Simulation summary

r2SCAN predicts that Be2Cm2GeO7 [#113] has a cell volume per atom of 11.6 Å³ per atom.
r2SCAN predicts that the lanthanum rhodium tin boride La2Rh6SnB [#166] has a CIE L* of 80, an a* coordinate in CIELAB color space of 3, a b* of 9 and a CIE 1976 a,b chroma of 9.
r2SCAN predicts that the thallium silver fluoride Tl2Ag5F12 [#2] has an occupation n_2p per F atom of 5.6 and a band center ε_2p − E_VBM of occupied F states of -3.86 eV.
r2SCAN predicts that ordered Al2CSe0.5S0.5 [#82] has an effective mass of holes in the a–b plane of 0.74 m₀ and a c-axis hole effective mass of 0.99 m₀.
r2SCAN+rVV10 gives C20H28NiS6 [P-1] a cell volume per atom of 9.8 Å³ per atom.
r2SCAN gives the Ti-Ir-Pd-Al compound TiIrPdAl [#119] a ρλ along the worst axis of 50.1 ×10⁻¹⁶ Ω m².
r2SCAN+rVV10 gives C6H12CuN4OS2 [#9] a mean Bader effective charge QB of Cu of 1.16 e, a mean Bader effective charge QB of C of 0.42 e, a mean Bader effective charge QB of O of -1.17 e, a mean Bader effective charge QB of N of -1.26 e, a mean Bader effective charge QB of H of 0.19 e and a mean Bader effective charge QB of S of 0.15 e.
r2SCAN+rVV10 gives C7H13CoN6 [P21/m] a formation energy per atom of -0.10 eV/atom.